{"compound": "BeMg3Se4", "space_group": "No. 121", "method": "SCAN0", "computed minimum vertical band gap [eV]": 4.858}
{"compound": "Cd3Zn3S2Se4", "space_group": "No. 156", "system": "uniaxial strain ε = +0.8% along [1-100]", "method": "HSE06 hybrid DFT", "remark": "without LO-TO splitting", "highest-frequency Γ mode without LO–TO splitting [cm^-1]": 319}
{"compound": "Ti3WCN", "space_group": "No. 44", "method": "HSE06 hybrid DFT", "near-Fermi-level density of states (DOS, window half-width ≈ 0.2 eV) [states/eV per atom]": 0.285}
{"compound": "Ag4SSe", "space_group": "No. 99", "method": "DFT (PBEsol)", "C33 [GPa]": 27.72, "C44 [GPa]": 1.88, "isotropic Poisson ratio (VRH)": 0.342}